DFT results

With PBE0-D3(BJ), we obtain for the gas-phase reaction In(guan)3 → In(guan)2 + guan (guan: N,N'-diisopropyl-2-dimethylamidoguanidinato) (remark: not checked against measurements) a bond dissociation enthalpy at 298 K of 319.4 kJ/mol and a reaction entropy at 298 K and 1 bar of 259 J/(mol K). Calculations on gaseous CH4 (name: methane) with ωB97M-V without VV10//ωB97X-D3(BJ) yield a dipole moment of 0.00 D and a mean static electronic polarizability of 2.50 Å³. Calculations on a Si atom (bonded to 3 Cl and Si; one of 2 alike) of intact adsorbed Si2Cl6 on adsorbate-free Ru(0001) (coverage = 0.99/nm2) with RPBE ΔSCF on r2SCAN+rVV10 geometries (remark: not checked against measurements; at best metastable, as a reacted form is lower) yield a core-level Si 2p3/2 binding-energy shift (relative to Si bonded to 3 Cl and Si in gaseous Si2Cl6, after adding the adsorbate-free surface's work function) of -1.41 eV. With harmonic transition-state theory on r2SCAN+rVV10//rev-vdW-DF2, we obtain for the reaction Al(CH3)3* → Al(CH3)2* + CH3* on Al/Ni-terminated NiAl(110) precovered with 1.8 (Cp) per nm² (simulation cell of 1.64 nm² in the surface plane) (remark: the same calculation in rev-vdW-DF2 missed its lab check on clean surfaces' barriers; may be too fast, as any rise to the separated fragments isn't counted) a log10 of the forward rate constant in s⁻¹ (200 °C) of 12.7, a log10 of the forward rate constant in s⁻¹ (300 °C) of 12.6, a log10 of the forward rate constant in s⁻¹ (400 °C) of 12.6 and a log10 of the reaction probability per collision from the gas (300 °C, if the layer doesn't block it) of 0.0. Calculations on the gas-phase dissociation VMe4 → VMe3 + CH3 with CCSD(T)//ωB97X-D3(BJ) (remark: not checked against measurements; some of this molecule's thresholds have a large triples correction) yield a bond dissociation energy at 0 K of 2.42 eV. With HSE06, we obtain for F added to a threefold-coordinated Si atom (bonded to three C) near the 4H-SiC(11̄00)–SiO₂ interface (0.3 Å into the 4H-SiC from interface 1) (remark: one site in one model; shallow levels aren't counted; a lower structure may be missing) a stable charge across the gap of 4H-SiC of 0.00 e. Calculations on the reaction Al(HCOO)2* + F* + HCOOH(g) → Al(HCOO)3* + HF(g) at a top Al atom (originally bonded to 5 F) on α-AlF₃(011̄2) (CN = 5 site) (lateral cell area of 1.92 nm²) with HSE06-D3(BJ)//r2SCAN+rVV10 (remark: not checked against measurements; a state may be metastable) yield a reaction energy of the ligand's uptake of 1.21 eV. With optB88-vdW//rev-vdW-DF2, we obtain for chain-C6(ad) → 2 CCC(ad) on the Si termination of Mo₃Si(110) (chain-C6: a chain of bare carbon atoms) (remark: not checked against measurements) a reaction energy (each species adsorbed separately) of 0.59 eV. With PBEsol + Boltzmann transport with a constant relaxation time, we obtain for the palladium gallium phosphide Pd₅GaP (P4/mmm) (geometry optimized at the r²SCAN level) (remark: the same calculation in r2SCAN missed its lab check on Hall coefficients for a constant mean free path; the lattice has imaginary phonons at 295 K in one or more functionals; the mean Hall coefficient's sign depends on the scattering that is assumed) an ordinary weak-field Hall coefficient at 295 K (negative if electron-like) (field along a) of 3.75 ×10⁻¹⁰ m³/C, an ordinary weak-field Hall coefficient at 295 K (negative if electron-like) (field along c) of 0.127 ×10⁻¹⁰ m³/C and an ordinary weak-field Hall coefficient at 295 K (negative if electron-like) (averaged over directions) of 2.54 ×10⁻¹⁰ m³/C. Calculations on the gas-phase reaction CH3CH2CCH → CH2CCH + CH3 with ωB97M(2)//PBE0-D3(BJ) yield a reaction enthalpy at 298 K of 337.4 kJ/mol. Calculations on Sc-alloyed AlN in the layered hexagonal phase (layers held flat, 33.3% Sc on cation sites, ordered in full columns along c) (Al₃₂Sc₁₆N₄₈ supercell, zero stress) with r2SCAN+rVV10 yield an effective coordination number of Al of 4.4, a mean bond length of Al of 1.973 Å, an effective coordination number of Sc of 4.9, a mean bond length of Sc of 2.105 Å, an effective coordination number of N of 4.5 and a mean bond length of N of 2.013 Å. With LDA on r2SCAN+rVV10 geometries, we obtain for a free-standing (101) slab of polar orthorhombic (Pca21) HfO₂ with 8 cation layers (polar axis [001], F-substituted surfaces, 2 O per 36 Å² on each face exchanged for 2 F apiece) (remark: not checked against measurements; includes the effect of the field from its faces' net charge; it may have no barrier to the lower form; only metastable) an excess energy per surface area (mean of both faces, relative to the crystal and free HF and H2O at 0 K) of -0.138 J/m², an energy relative to the bulk monoclinic (P21/c) phase and free HF and H2O at 0 K of 9.3 meV per cation and an energy change from the bare film (per O replaced by 2 F, taking up HF and giving off H2O, negative if favorable) of -2.663 eV. With r2SCAN+rVV10 on rescaled rev-vdW-DF2 geometries, we obtain for substitutional In at a site 1.9 Å below the Pd(100) surface (remark: the same calculation in rev-vdW-DF2 missed its lab check on pure metals) a substitution energy (In taken from gaseous InH3 minus 3/2 H2, Pd returned to solid Pd) of -4.31 eV and a segregation energy (from the like site 3.9 Å deep, negative if this site is favored) of -0.12 eV. Calculations on the gas-phase reaction Ir(EtCp)(chd) → Ir(EtCp) + chd (chd: 1,3-cyclohexadiene) with a collision-limit estimate on ωB97M(2)//PBE0-D3(BJ) (remark: not checked against measurements) yield a log10 of an upper bound on the high-pressure rate constant in s⁻¹ (200 °C) of -33.1, a log10 of an upper bound on the high-pressure rate constant in s⁻¹ (300 °C) of -23.6 and a log10 of an upper bound on the high-pressure rate constant in s⁻¹ (400 °C) of -16.9. Calculations on an O atom (bonded to 2 In and 2 Ga; 3.06 Å from the defect) at interstitial H (charge +1; as a hydroxyl; nearest metals In at 2.5 Å, Ga at 2.7 Å, In at 2.7 Å, In at 2.8 Å and In at 3.1 Å) in non-crystalline In–Ga–Zn oxide with [In]:[Ga]:[Zn] = 2:1:1 with r2SCAN (remark: such values missed their lab check; a learned potential made the glass) yield a quadrupole coupling C_Q of ¹⁷O of 2.32 MHz and a field-gradient asymmetry η of 0.53. Calculations on the acid hydrolysis of the Si–C bond in Si(OH)₃-CH₂SiH₃ (a cluster model of SiC or SiCO) by H₃O⁺ in aqueous solution (adduct-free direct pathway, 1 M etchant, 6 added explicit waters) with r2SCAN-D4/SMD//B3LYP-D4 (remark: this method missed its lab check; the change with temperature is unreliable; probably too high, as the hydronium must stay beside the bond) yield a log10 of the Eyring rate per bond in s⁻¹ (80 °C, 1 mol/L of etchant) of -9.4 and a log10 of the Eyring rate per bond in s⁻¹ (160 °C, 1 mol/L of etchant) of -7.1. Calculations on a Xe atom (no bond to the surface) of reacted XeF2 (split into Xe (with no bond to the surface) and 2 × F (on Si)) on dimerized Si(100) (2×1) with a monolayer of Cl, one on each dimer atom (coverage = 0.85/nm2) with r2SCAN ΔSCF on r2SCAN+rVV10 geometries (remark: not checked against measurements; other products may be lower) yield a core-level Xe 3d5/2 binding-energy shift (relative to Xe bonded to 2 F in gaseous XeF2) of -4.13 eV, an initial-state part of the Xe 3d5/2 shift (relative to Xe bonded to 2 F in gaseous XeF2) of -3.11 eV and a final-state (screening) part of the Xe 3d5/2 shift (relative to Xe bonded to 2 F in gaseous XeF2) of -1.02 eV. With optB88-vdW//rev-vdW-DF2, we obtain for the reaction SiH* → H* + Si* on Si-terminated TiSi(210) (axes b < c < a) (remark: not checked against measurements) a reaction energy (each species adsorbed separately) of -0.01 eV. Calculations on Sn–N bond scission in Sn(OH)₃-NHSn(OH)₃ (oxidized Sn nitride surface cluster) by aqueous H₂O₂ with retention of the O–O bond (extra explicit H2O: 3, etchant: 1 mol/L, path: alternative to lowest found, mechanism: metal binds incoming group first) with r2SCAN-D4/SMD//B3LYP-D4 (remark: this method missed its lab check; the metal has fewer neighbors than in many solids, so may react far more easily than its film; the metal may hold too few waters; ωB97M-V's barriers on metals are below measured ones; forms with a further bridge, which can be much lower, were left out) yield a Gibbs energy barrier at 25 °C (largest rise from the reactants or any minimum reached first) of 126.6 kJ/mol. With rev-vdW-DF2//r2SCAN+rVV10, we obtain for the reaction Mo(C6H6)2 → C12H11Mo* + H* (by C-H scission) at a full inhibitor layer of acetic acid (bound by AcOH → C2H3O* + O* + ½ H2; 3.9 per nm²) on clean molybdenum (110) surface (lateral cell area: 1.54 nm²) (remark: not checked against measurements; a structure isn't fully relaxed) a reaction energy (from the separated reactants to the adsorbed products) of 0.99 eV. Calculations on Zr on In's site in bixbyite In2O3 (Ia-3) (on the 24d site with 6 O neighbours at a mean 2.19 Å) with r2SCAN yield a Bader charge of the Zr atom (defect charge +1) of 2.67 e. With HSE06 on r2SCAN+rVV10 geometries, we obtain for vacancy-compensated Pb-doped Pca2₁ HfO₂, Pb on 6.25% of cation sites and vacancies on 3.12% of O sites (stress-free cell, one SQS of composition Hf₃₀Pb₂O₆₂, uniform +P to -P reversal, polar ↔ spacer layers) a calculated band gap (at the transition state) of 4.37 eV. With B2GP-PLYP-D3(BJ)//ωB97X-D3(BJ), we obtain for the gas-phase dissociative ionization e⁻ + Ge(OH)(hfac) → Ge(hfac) + OH⁺ + 2 e⁻ (hfac: hexafluoroacetylacetonato) (remark: not checked against measurements) a thermochemical threshold energy at 0 K of 16.78 eV. With binary-encounter-Bethe (BEB) theory on Hartree-Fock orbitals with an ωB97M-V threshold, we obtain for gaseous SiMe(SH) (name: methyl(sulfanyl)silicon) (remark: not checked against measurements) an electron-impact ionization rate coefficient (Maxwellian electrons, kT = 2 eV) of 5.6e-16 m³/s, an electron-impact ionization rate coefficient (Maxwellian electrons, kT = 3 eV) of 3.7e-15 m³/s, an electron-impact ionization rate coefficient (Maxwellian electrons, kT = 5 eV) of 2e-14 m³/s and an electron-impact ionization rate coefficient (Maxwellian electrons, kT = 10 eV) of 8.8e-14 m³/s. With rev-vdW-DF2 + harmonic transition-state theory, we obtain for outward diffusion of O at the Al/Ir-terminated IrAl(110) surface (2.0 O atoms/nm², from its most stable site 2.15 to 4.3 Å deep to that up to 2.15 Å deep) (remark: not checked against measurements; a whole plane shifted sideways, so it may depend on the slab's size) a log10 of the rate constant in s⁻¹ (200 °C) of 6.6, a log10 of the rate constant in s⁻¹ (300 °C) of 7.7 and a log10 of the rate constant in s⁻¹ (400 °C) of 8.5. With PBEsol, we obtain for an isolated Ru adatom at the B-type step (triangular microfacet) on Cu(111) (remark: the same calculation in r2SCAN+rVV10 missed its lab check on barriers; the adatom is metastable, as it's lower once it enters or rearranges the surface) a hopping barrier on the upper terrace of 0.050 eV, a hopping barrier along the step's foot of 0.455 eV, a barrier for descending the step by a hop, from its upper edge of 0.917 eV, a Ehrlich-Schwoebel barrier by a hop (descent saddle less terrace saddle) of 0.867 eV, a barrier for descending the step by exchange, from its upper edge of 0.024 eV and a Ehrlich-Schwoebel barrier by exchange (descent saddle less terrace saddle) of -0.026 eV. With r2SCAN + one-dimensional multiphonon theory with HSE06 coupling, we obtain for an antimony atom occupying a silicon lattice site in beta-Si₃N₄ (P6₃/m) (spin magnetic moments of 1 and 0 μB in charge states -2 and -3, respectively) (remark: it has rearranged away from the named sites; one vibration describes it poorly; the repulsion is overstated; depends on where the coupling is taken; such values missed their lab check badly, and real capture can be far faster) a direct multiphonon capture cross-section at 300 K (electron capture at charge -2) of 6.3e-23 cm². With rev-vdW-DF2//r2SCAN+rVV10, we obtain for the reaction [C7H7N]H* + Hf(NMe2)4 → [C7H7N]Hf(NMe2)3* + HNMe2 (Hf(NMe2)4 = tetrakis(dimethylamido)hafnium) at a full inhibitor layer of p-toluidine (bound by toluidine → C7H8N* + ½ H2; 2.0 per nm²) on clean tungsten (110) surface (lateral cell area: 1.48 nm²) (remark: not checked against measurements) a transition-state energy (relative to the separated reactants) of -0.14 eV, an activation barrier (from the adsorbed state) of 0.68 eV, a reaction energy (from the separated reactants to the adsorbed products) of -0.61 eV and a reaction energy (from the separated reactants to the separated products) of -0.31 eV. Calculations on a phosphorus atom occupying a lithium lattice site in rhombohedral LiNbO₃ (R3c) (each chemical potential set to the energy per atom of the pure element) with HSE06 (remark: not checked against measurements) yield a formation energy with Fermi level in mid gap of -0.46 eV, a most stable charge with Fermi level in mid gap of 4 e, a formation energy with Fermi level at valence band top (charge +4) of -10.92 eV, a formation energy with Fermi level at valence band top (charge +2) of -3.54 eV, a formation energy with Fermi level at valence band top (charge +1) of 0.90 eV and a formation energy with Fermi level at valence band top (charge 0) of 5.82 eV. Calculations on the α-Al₂O₃(0001)-supported W_2 cluster (bare support) (energetically preferred flat adsorption geometry) with r2SCAN+rVV10 yield a shortest W-W distance within the cluster of 2.22 Å, a shortest distance to a surface O atom of 2.05 Å, a net Bader charge on the cluster of 0.29 e, a net Hirshfeld spin moment on the cluster of 1.9 μB and an adhesion energy against the free cluster frozen in this shape (positive if bound) of 3.73 eV. With ωB97M-V//ωB97X-D3(BJ), we obtain for gaseous IrO3 (name: iridium trioxide) (remark: not checked against measurements; unsure, as CCSD(T) disagrees; the double hybrid and the other functionals disagree) a vertical ionization energy of 10.94 eV and an adiabatic ionization energy of 10.68 eV. With r2SCAN+rVV10, we obtain for the etch step (*O)2Si(OH)2 + H2O(g) → (*O)Si(OH)3 + *OH (H2O breaking the Si-O back bond, with a neighbouring group of the surface as the proton's relay; once the site has reacted with 1 H2O) on hydroxylated α-cristobalite SiO₂(101) (4.9 OH/nm², single silanols) (periodic slab with a lateral area of 1.63 nm²) a calculated gap of the thin slab with its surface states (before the step) of 6.59 eV and a calculated gap of the thin slab with its surface states (at the transition state) of 5.75 eV.